First-principles data

Calculations on the etch step (*O)2Si(OH)2 + H2O(g) → (*O)Si(OH)3 + *OH (H2O breaking the Si-O back bond; once the site has reacted with 1 H2O) on a-SiO$_2$ surface with OH coverage of 4.1 nm⁻² (initial coordination shell of the reacting Si: 4 O at 1.62, 1.63, 1.63 and 1.64 Å, scissile bond 1.63 Å, supercell area 1.45 nm²) with HSE06-D3(BJ)//r2SCAN+rVV10 (remark: r2SCAN+rVV10 missed its lab check on barriers; a higher saddle may lie on the way; one patch of a glass that a learned potential made; one site of one small amorphous model; the surface is metastable, as it has a lower form) yield an activation energy E$_a$ with respect to the adsorbed reactant state of 1.82 eV, a TS energy relative to isolated reactants of 1.09 eV and an E$_a$,rev of 1.53 eV.
Calculations on the etch step (*Si)GeH2F → *SiH + GeHF(g) (GeHF leaving) on H-terminated Si(111) with one H per top-layer Si atom (simulation cell with a 1.15 nm² cross-section parallel to the surface) with r2SCAN+rVV10 (remark: this method missed its lab check on barriers; a higher saddle may lie on the way; other bonds change too; the products lie above the transition state; the saddle covers only a later part of the step) yield an E$_{act}$ of 1.15 eV and an E$_a$,overall (largest rise from any state to a later one, incl. desorption) of 1.65 eV.